moncheite (platinum ditelluride), (10-10) biaxial strain, ε = -2%; r²SCAN+rVV10 (remark: doubtful); average band velocity magnitude at EF 5.523 10⁵ m/s